DFT results

## (100) NiAg2Cu3 surface (C2/m, monoclinic), 8.0 Å thin film
PBEsol results
average DOS within approximately ±0.2 eV of the Fermi level: 0.540 states/eV per atom

## (010) MgAgN surface (Pnma, orthorhombic), 7.1 Å thin film
PBEsol results
remark: doubtful
average DOS within approximately ±0.2 eV of the Fermi level: 0.183 states/eV per atom